Simulation summary

formula; case; method; remark; result
hydroxylated monoclinic HfO2(-111), with 2.3 terminal OH and 2.3 bridging OH per nm²; reaction OH* + H2O2 → OOH* + H2O (surface group's replacement), 1.31 nm² cell; transition-state theory on RPBE//r²SCAN+rVV10; "not checked against measurements; the barrier may be largely the molecule's release from another site; the products lie above the transition state; the reference surface relaxed to a lower form; the surface rearranged as it relaxed"; "log10 of the first-order rate constant in s⁻¹ for barrier crossing from the adsorbed state at 100 °C 9.2; log10 of the first-order rate constant in s⁻¹ for barrier crossing from the adsorbed state at 200 °C 10.0; log10 of the first-order rate constant in s⁻¹ for barrier crossing from the adsorbed state at 300 °C 10.5; log10 of the first-order rate constant in s⁻¹ for barrier crossing from the adsorbed state at 400 °C 10.8"
otherwise clean GaAs(110); reaction CH3* + H* → CH4(g) (recombinative desorption) at two top atoms that face each other across a trough (Ga-CH3 and As-H), 1.35 nm² cell; transition-state theory on rev-vdW-DF2//r²SCAN+rVV10; r2SCAN+rVV10 missed its lab check on barriers; "log10 k (k in s⁻¹) at 400 °C 4.9; log10 k (k in s⁻¹) at 550 °C 6.3; log10 k (k in s⁻¹) at 700 °C 7.2"
otherwise clean InP(110); reaction H* + H* → H2(g) (recombinative desorption) at two top atoms that face each other across a trough (In-H and P-H), 1.47 nm² cell; transition-state theory on RPBE//r²SCAN+rVV10; r2SCAN+rVV10 missed its lab check on barriers; "log10 k (k in s⁻¹) at 400 °C 8.4; log10 k (k in s⁻¹) at 550 °C 9.2; log10 k (k in s⁻¹) at 700 °C 9.8"
hydrogen-covered GaN(000-1); reaction AlCH3(g) + H* → AlH(CH3)* (insertion in a surface bond) at a surface N atom, H on three top atoms in four, 1.05 nm² cell; transition-state theory on r²SCAN+rVV10; not checked against measurements; "log₁₀ of the first-order rate constant for reaction from the adsorbed state, in s⁻¹, at 700 °C 9.5; log₁₀ of the first-order rate constant for reaction from the adsorbed state, in s⁻¹, at 900 °C 10.2; log₁₀ of the first-order rate constant for reaction from the adsorbed state, in s⁻¹, at 1100 °C 10.7"
hydroxylated monoclinic ZrO2 (-111) with terminal OH, bridging OH and H2O densities of 2.3, 2.3 and 2.3 nm⁻² respectively; reaction O-H* + TiCl4 → O-TiCl3* + HCl (first ligand exchange), 1.33 nm² cell; transition-state theory on HSE06-D3(BJ)//r²SCAN+rVV10; "r2SCAN+rVV10 missed its lab check on barriers; a lower path may exist; other bonds change too"; "log10 of the first-order rate constant in s⁻¹ for barrier crossing from the adsorbed state at 100 °C 0.9; log10 of the first-order rate constant in s⁻¹ for barrier crossing from the adsorbed state at 200 °C 3.4; log10 of the first-order rate constant in s⁻¹ for barrier crossing from the adsorbed state at 300 °C 5.0; log10 of the first-order rate constant in s⁻¹ for barrier crossing from the adsorbed state at 400 °C 6.1"
Ru(10-10) with 1.1×10¹⁴ F/cm² on its terrace; etch step *Ru + *F → RuF(g) (the Ru is an adatom, and takes F from the terrace), 0.92 nm² cell; transition-state theory on r²SCAN+rVV10; "not checked against measurements; its electronic state is in doubt; r2SCAN+rVV10's magnetism here may be an artefact; the products lie above the transition state; the saddle may be that of another motion"; "log10 k for crossing the barrier at 25 °C (k in s⁻¹) 9.1; log10 k for crossing the barrier at 250 °C (k in s⁻¹) 10.6; log10 k for crossing the barrier at 600 °C (k in s⁻¹) 11.4"
silicon (110) passivated with hydrogen except at the sites involved; "reaction GeCl3* + H* → GeCl2* + HCl(g) (elimination from an adsorbed fragment; the group's Cl leaves with the other site's H) at two bonded surface atoms (Si-GeCl3 and Si-H), 1.25 nm² cell"; transition-state theory on RPBE//r²SCAN+rVV10; "not checked against measurements; the saddle may be that of another motion"; "log₁₀ k at 400 °C (barrier crossing, k in s⁻¹) -0.8; log₁₀ k at 600 °C (barrier crossing, k in s⁻¹) 2.7; log₁₀ k at 800 °C (barrier crossing, k in s⁻¹) 4.9; log₁₀ k at 1000 °C (barrier crossing, k in s⁻¹) 6.4"
NH2/H-terminated AlN(10-10) (one NH2 per surface Al, one H per surface N); "reaction N-H* + N-Al(NH2)2* → (N)2Al(NH2)* + NH3 (condensation; following N-H* + AlMe3 → N-AlMe2* + CH4 and then N-AlMe2* + NH3 → N-AlMe(NH2)* + CH4 and then N-AlMe(NH2)* + NH3 → N-Al(NH2)2* + CH4; the grafted Al is bonded to one N and one NH2 of the surface), 0.93 nm² cell"; transition-state theory on RPBE//r²SCAN+rVV10; "not checked against measurements; may be largely strain; the products lie above the transition state"; "log₁₀ k at 100 °C (barrier crossing, k in s⁻¹) 7.6; log₁₀ k at 200 °C (barrier crossing, k in s⁻¹) 8.7; log₁₀ k at 300 °C (barrier crossing, k in s⁻¹) 9.5; log₁₀ k at 400 °C (barrier crossing, k in s⁻¹) 10.0"
dimerized Ge(100)-(2×1) with one terminal Ge-H bond per dimer atom; "etch step (*Ge)GeF3 → *GeF + GeF2(g) (GeF2 leaving; once the site has reacted with 2 HF), 1.28 nm² cell"; transition-state theory on HSE06-D3(BJ)//r²SCAN+rVV10 with a ωB97M-V cluster correction; r2SCAN+rVV10 missed its lab check on barriers; "log₁₀ k at 25 °C (barrier crossing, k in s⁻¹) -4.0; log₁₀ k at 250 °C (barrier crossing, k in s⁻¹) 3.5; log₁₀ k at 600 °C (barrier crossing, k in s⁻¹) 7.5"
α-cristobalite SiO2(101) with 4.9 single Si-OH groups per nm²; "reaction O-SiH2I* + H2O → O-SiH2(OH)* + HI (co-reactant's ligand exchange; following O-H* + SiH2I2 → O-SiH2I* + HI; the grafted Si is bonded to one O of the surface), 1.63 nm² cell"; transition-state theory on rev-vdW-DF2//r²SCAN+rVV10; r2SCAN+rVV10 missed its lab check on barriers; "log₁₀ of the first-order rate constant for reaction from the adsorbed state, in s⁻¹, at 300 °C 6.6; log₁₀ of the first-order rate constant for reaction from the adsorbed state, in s⁻¹, at 400 °C 7.4"
bare InAs(110) surface; reaction H2O → OH* + H* (dissociative adsorption), 1.57 nm² cell; transition-state theory on ωB97M-V//r²SCAN+rVV10; r2SCAN+rVV10 missed its lab check on barriers; log₁₀ of the first-order rate constant for reaction from the adsorbed state, in s⁻¹, at 400 °C 1.1
otherwise clean Ge(111)2×2 with adatoms; reaction Br* + H* → HBr(g) (recombinative desorption) at an adatom and the nearest rest atom (Ge-Br and Sn-H), 1.66 nm² cell; transition-state theory on RPBE//r²SCAN+rVV10; r2SCAN+rVV10 missed its lab check on barriers; "log10 k (k in s⁻¹) at 300 °C 5.7; log10 k (k in s⁻¹) at 400 °C 6.8; log10 k (k in s⁻¹) at 500 °C 7.6"
2×1-reconstructed clean Si(001) surface at −3.0% biaxial in-plane strain; "reaction Ga (second layer) + Si (top layer) → Ga (top layer) + Si (second layer) (direct exchange between the top two layers; the two bonded atoms swap places directly, with no adatom or vacancy to help), 2.22 nm² cell"; transition-state theory on rev-vdW-DF2//r²SCAN+rVV10; "not checked against measurements; the reference surface relaxed to a lower form"; "log10 k (k in s⁻¹) at 400 °C 8.0; log10 k (k in s⁻¹) at 600 °C 9.3; log10 k (k in s⁻¹) at 800 °C 10.0; log10 k (k in s⁻¹) at 1000 °C 10.6"
Si0.5Ge0.5(100)-(2×1) slab whose dimer atoms each carry one H; reaction Si-H* + MgCp2 → Si-Mg(C5H5)* + CpH (ligand exchange on a hydrogen-ended surface), 1.22 nm² cell; transition-state theory on HSE06-D3(BJ)//r²SCAN+rVV10; "not checked against measurements; one random arrangement of the alloy"; "log₁₀ of the first-order rate constant for reaction from the adsorbed state, in s⁻¹, at 100 °C -3.0; log₁₀ of the first-order rate constant for reaction from the adsorbed state, in s⁻¹, at 200 °C 0.3; log₁₀ of the first-order rate constant for reaction from the adsorbed state, in s⁻¹, at 300 °C 2.5; log₁₀ of the first-order rate constant for reaction from the adsorbed state, in s⁻¹, at 400 °C 4.1"
β-Si3N4(0001) with 6.0 NH2 and 6.0 NH per nm²; reaction N-H* + SnCl4 → N-SnCl3* + HCl (first ligand exchange), 1.50 nm² cell; transition-state theory on r²SCAN+rVV10; this method missed its lab check on barriers; log10 of the first-order rate constant in s⁻¹ for barrier crossing from the adsorbed state at 400 °C 2.4
bare (110) surface of In0.5Ga0.5As; "etch step *GaCl + HCl(g) → *GaCl-Cl + H (on 1 As), where Cl is shared with In (HCl splitting its H-Cl bond; once the site has reacted with 1 HCl), 1.46 nm² cell"; transition-state theory on HSE06-D3(BJ)//r²SCAN+rVV10; "not checked against measurements; a barrierless path may exist; the alloy is an ordered stand-in; the molecule first splits at other atoms"; "log10(k/s⁻¹) at 25 °C, from an intermediate 3.3; log10(k/s⁻¹) at 250 °C, from an intermediate 7.3; log10(k/s⁻¹) at 600 °C, from an intermediate 9.5"